Formula	System	Functional	Remark	net Ir gain per ALD cycle at a substrate temperature of 400 °C [atoms/nm²]
thermal ALD of Ir on Ir(211) from Ir(C2H4)2(acac), then N2H4	doses: 10 Pa for 2 s then 100 Pa for 10 s, with 5 s purges, acac: acetylacetonate	a mean-field microkinetic model on r2SCAN+rVV10//rev-vdW-DF2 (worse than guessing on published processes)	this model missed its lab check; every site acts as a step edge in the model; the model has no sink for the precursor's carbon, so any that stays limits growth; self-limited growth	1.6